Calculated properties

When ordered Sn4BiAs0.5P1.5 (space group Pm, no. 6) is calculated with r²SCAN+rVV10, the atomic volume is 25.8 Å³ per atom.